Q: What does SevenNet-l3i5 (machine-learned potential) give for cubic Mg3FeO4 (Pm-3m, #221)?
A: The energy of mixing from FeO and MgO in the Fm-3m structure is 87.60 meV/atom.